Simulation summary

Compound & Space group & Case & lab value & Theory & Remark & Result \\
\hline
orthorhombic Ba2Mn2FeCoP4 & C222, no. 21 & at 9 GPa & - & r2SCAN meta-GGA & - & cell parameter a 5.298 Å; unit-cell parameter b 11.80 Å; unit-cell parameter c 5.299 Å; crystal density 6.248 g/cc; average distance from each atom to its closest neighbor 2.377 Å; minimum first-shell coordination distance d_min of Co 2.178 Å \\
FeTaTeSe2 & Pm & - & - & DFT-LDA & not the ground state & computed E_gap 0.00 eV \\
trigonal In3AlP2As2 & P3m1, no. 156 & -1.5% uniaxial strain along [1-100] & - & DFT-LDA & - & computed E_gap 0.25 eV \\
tetragonal Na2BrF & P4/mmm, no. 123 & - & - & DFT-LDA & doubtful: it includes the strain energy of another functional's geometry & energy of mixing ΔE_mix (reference states: NaF and NaBr, both in space group Fm-3m) 234.3 meV atom⁻¹ \\
tetragonal ZrPtAg & I4mm, no. 107 & - & - & HISS & - & volume 18.0 Å³/atom \\
chalcopyrite InGaP2 & I-42d & - & Ga0.5In0.5P (alloy, F-43m): band gap 1.98 eV & r2SCAN+D3(BJ) & - & computed E_gap 1.69 eV \\
tetragonal Pt2Ni2GeSi & P4mm, no. 99 & - & - & GGA-PBEsol & - & min. optical phonon freq. at Γ (imag. as negative) 86.58 cm⁻¹; ρ_ab (phonon-limited, 300 K) 9.893 micro-ohm cm; phonon-induced electrical resistivity in the c direction at 300 K 12.85 micro-ohm cm; dimensionless electron–phonon coupling λ_el-ph 0.110; average distance an electron travels between collisions at 300 K 28.05 nm \\
trigonal HfTi2S2Se4 & P3m1, no. 156 & - & - & r2SCAN+rVV10 & - & crystal density 5.432 g/cc; average distance from each atom to its closest neighbor 2.534 Å; cell parameter a 3.578 Å; unit-cell parameter c 18.04 Å; mean bond length between the Ti site and its 6 nearest neighbours 2.534 Å \\
orthorhombic PbSnSeTe & Amm2, no. 38 & -1% biaxial strain in the (010) plane & - & mTASK & - & computed lowest direct band-gap energy E_dir 0.889 eV \\
trigonal CsZnBiF6 & P312, no. 149 & - & - & DFT-LDA & - & formation energy from the elements -2.53 eV per atom \\
Mo2STe3 & P-3m1 & -3% biaxial strain in the (0001) plane & - & BEEF-vdW & - & min. optical phonon freq. at Γ (imag. as negative) 13.18 cm⁻¹ \\
tetragonal TaNb2Rh3 & P4/mmm, no. 123 & - & - & SevenNet-l3i5 (machine-learned potential) & - & formation energy from the elements -0.41 eV per atom \\
cubic HfZrMo2 & Fm-3m, no. 225 & - & - & DFT-LDA & - & mean magnitude of the group velocity on the Fermi surface 4.568 10⁵ m/s \\
Si-III & - & - & bulk modulus 117 GPa (Si-III (bc8), pressure derivative fixed at 5, compression) & r2SCAN meta-GGA & - & bulk modulus B 93 GPa \\
tetragonal SrIrSi & P4/nmm, no. 129 & - & - & HSE06 hybrid DFT & - & bulk modulus B 43 GPa \\
hexagonal W3Ru5 & P-6m2, no. 187 & - & - & MS2 & - & N(E) within ~0.2 eV of E_F 0.881 states/eV per atom \\
rocksalt SnP & Fm-3m, no. 225 & - & - & SCAN & - & computed E_gap 0.00 eV \\
Sr2Si3Al & P-6m2 & on the lattice of Sr2Ga3Al & - & GGA-PBEsol & - & direction-averaged Drude plasma frequency 4.366 eV; intraband plasma energy for polarisation parallel to the basal plane 4.980 eV; free-carrier plasma energy in the c direction 2.752 eV; mean ρ_0 × λ over crystal directions 17.77 10⁻¹⁶ Ω m²; basal-plane ρλ 14.16 10⁻¹⁶ Ω m²; (ρλ)_c 36.32 10⁻¹⁶ Ω m² \\
tetragonal Mg3ZnTe4 & I-42m, no. 121 & - & - & DSH & - & computed E_gap 3.41 eV \\
cubic BeRu3Ti4 & Im-3m, no. 229 & - & - & WC & - & N(E) within ~0.4 eV of E_F 0.383 states/eV per atom \\
AlInF4 & C2/c & - & - & HSE06 hybrid DFT & doubtful & computed E_gap 3.39 eV \\
K2MoF5 & P4/mmm & - & - & r2SCAN+SOC & not the ground state; doubtful & electron effective mass 0.96 m_0 \\
zincblende CoN & - & at 12 GPa & - & MN12-L & - & computed E_gap 0.00 eV \\
ZrTi2SnS8 & P2/m & +1.5% biaxial strain in the (001) plane, other dimensions held & - & rVV10 & without LO-TO splitting & ω_max(Γ) 339 cm⁻¹ \\
rhombohedral In3GaSb4 & R3m, no. 160 & - & - & HLE17 & - & N(E) within ~0.2 eV of E_F 0.040 states/eV per atom \\
Heusler ScCu2In & Fm-3m, no. 225 & +2% biaxial strain in the (001) plane, other dimensions held & - & CHGNet 0.3.0 (machine-learned potential) & without LO-TO splitting & ω_max(Γ) 142 cm⁻¹ \\
tetragonal Rh2NiIn4 & I4/mmm, no. 139 & - & - & optB86b-vdW & - & formation energy from the elements -0.24 eV per atom \\
orthorhombic Hf3ZrC2N2 & Pmm2, no. 25 & - & - & r2SCAN meta-GGA & - & cell parameter a 3.256 Å; unit-cell parameter b 4.590 Å; unit-cell parameter c 6.530 Å; crystal density 11.55 g/cc; average distance from each atom to its closest neighbor 2.274 Å \\
triclinic Se5S3 & P1, no. 1 & - & - & GLLB-SC & - & computed E_gap 2.63 eV \\
tetragonal BaNiPF & P4/nmm, no. 129 & +1.6% biaxial strain in the (001) plane & - & PET-MAD-S 1.6 (machine-learned potential) & - & volume 19.1 Å³/atom \\
trigonal TiGe3C4 & P3m1, no. 156 & - & - & GGA-PBEsol & - & bulk modulus B 178 GPa \\
tetragonal CoSn2 & I4/mcm, no. 140 & - & - & AM05 & - & computed E_gap 0.00 eV \\